{"formula": "ZrV2N4", "sg": "Cmcm", "xc": "HSE06", "formation energy [eV per atom]": -1.1}
{"formula": "Ta3TeI7", "sg": "#186", "xc": "HSE06+D3(BJ)", "calculated widest gap near the Fermi level [eV]": 1.222, "calculated gap between filled and empty levels [eV]": 1.222}
{"formula": "LaNiCuSi2", "case": "(100) film, about 8 Å thick (on the ordered crystal's own axes), with Zn for the outermost Cu", "xc": "PBEsol", "mean distance to the nearest neighbour [Å]": 2.491, "height between the outermost atoms [Å]": 6.278, "distance from a replaced site to the nearest atom of the rest of the film [Å]": 2.406}
{"formula": "WMoSTe3", "sg": "#6", "case": "neutral Mo vacancy defect (8-fold site), calculated in a cell of 24 atoms", "xc": "r2SCAN+SOC", "density of states within about 0.4 eV of the Fermi level [states/eV per atom]": 0.419}